Calculated properties

Compound  Case  Method  Remark  Log10 of the net rate per site in s⁻¹, ignoring competing reactions (150 °C)  Log10 of the net rate per site in s⁻¹, ignoring competing reactions (250 °C)  Log10 of the net rate per site in s⁻¹, ignoring competing reactions (350 °C)  Log10 of the net rate per site in s⁻¹, ignoring competing reactions (450 °C)
dried amorphous SiO2, with strained, exposed Si and 1.4 free OH per nm²  reaction Ge2H6 → GeH3* + GeH3* (opening one of the surface's Si-O bonds), 1.45 nm² cell, gas at 10 Pa  transition-state theory on HSE06-D3(BJ)//r²SCAN+rVV10  r2SCAN+rVV10 missed its lab check on sticking probabilities; one patch of a glass that a learned potential made; the product can fall back, so it assumes a further step that takes 1 s; the slab has a lower form; with estimated vibrations  -10.2  -8.5  -8.5  -9.0